DFT results

r2SCAN+SOC gives Zr$_{Y}$ in LaY$_{2}$In$_{9}$ (P4/mmm) (1-in-4 replacement) (remark: doubtful: it includes the strain energy of another functional's geometry) a substitution energy of 0.95 eV. DFT (r2SCAN) gives V$_{Zn}^{0}$ in Fe$_{2}$IrZn (Cmmm) (supercell of 32 atoms) (remark: doubtful: it relaxed to a cell whose proportions differ from the given one's by over 8%) a density of states within about 0.4 eV of the Fermi level of 0.556 states/eV per atom, a spin polarisation near the Fermi level of -29.71 %, a net spin moment of the cell of 52.62 μB and a largest spin moment on one atom of 3.155 μB.